Computed values

We ran DFT-r2SCAN on tetragonal Cu₃CoSc₄ [P4/mmm, #123] and found that its lowest optical phonon frequency at Γ (imaginary shown as negative) is 79.74 1/cm. We ran DFT-r2SCAN on ZnInPSe [R3m] and found that its lowest optical phonon frequency at Γ (imaginary shown as negative) is 54.83 1/cm.